Q: What does PET-OMAD-S (machine-learned potential) give for BePbAs<sub>2</sub> [R3m, rhombohedral] (under uniaxial strain of -1.2% in the [11-20] direction)?
A: The E<sub>strained</sub> − E<sub>unstrained</sub> is 0.860 meV/atom and the tension-positive uniaxial stress is -0.983 GPa.

Q: What does CHGNet 0.3.0 (machine-learned potential) give for barium zincate [P3<sub>1</sub>21, trigonal] (-0.75% isotropic strain within the (0001) plane)?
A: The E<sub>strained</sub> − E<sub>unstrained</sub> is 0.607 meV/atom and the mean in-plane stress σ<sub>∥</sub> (positive = tensile) is -0.772 GPa.

Q: What does PBEsol give for an isolated sheet of ordered In<sub>0.75</sub>Ga<sub>0.25</sub>Te<sub>0.5</sub>Se<sub>0.5</sub> (uniaxial strain of +1% in the sheet plane, transverse to the shortest primitive vector)?
A: The in-plane strain perpendicular to the loading direction is -0.253 %.

Task: estimate the PBEsol result for ordered Ba<sub>0.5</sub>Ca<sub>0.5</sub>HfO<sub>3</sub> [Amm2, orthorhombic].
Answer: calculated E<sub>g</sub> 3.68 eV

Q: What does PBEsol+D3(BJ) give for ordered AlSe<sub>0.75</sub>S<sub>0.25</sub> [P3m1, trigonal] (+0.8% isotropic strain within the (0001) plane)?
A: The calculated minimum direct band gap is 2.063 eV.

Q: What does PBEsol give for ordered Si<sub>0.5</sub>Ge<sub>0.5</sub> [Imm2, orthorhombic] (under uniaxial strain of +1.6% in the [100] direction) (remark: doubtful: the gap is so narrow that the bands may be inverted)?
A: The harmonic mean of the directional hole effective masses is 0.155 m0.

Task: estimate the PBEsol result for ScNbGa2Sb2 [Amm2] (+1.6% biaxial strain in the (001) plane).
Answer: maximum first-shell bond length around niobium 2.937 Å and out-of-plane strain ε<sub>⊥</sub> for the (001) orientation -1.244 %

Task: estimate the MACE-MPA-0 (machine-learned potential) result for ordered Zr<sub>0.5</sub>Ti<sub>0.5</sub>N [P2/m, monoclinic] (under uniaxial strain of +2.4% in the [001] direction).
Answer: E<sub>strained</sub> − E<sub>unstrained</sub> 5.560 meV/atom and tension-positive uniaxial stress 6.833 GPa

Task: estimate the LDA result for Mo<sub>3</sub>Ag [Pm-3m, cubic].
Answer: calculated E<sub>g</sub> 0.00 eV

Task: estimate the r²SCAN result for an isolated sheet of cobalt chloride (uniaxially strained by +1.5% along a shortest lattice vector).
Answer: ionization energy 6.97 eV

Q: What does PET-OMat-S (machine-learned potential) give for nickel selenide [P4<sub>2</sub>/mmc, tetragonal] (under uniaxial strain of +1.5% in the [001] direction)?
A: The E<sub>strained</sub> − E<sub>unstrained</sub> is 1.237 meV/atom and the tension-positive uniaxial stress is 1.423 GPa.

Task: estimate the LDA result for IrCoGeSi [P21] (-2% uniaxial strain along [001]) (remark: doubtful: the average over energy may be far from the value at the Fermi level itself, and can even change the other way).
Answer: electronic density of states near the Fermi level (within about 0.2 eV) 0.348 states/eV per atom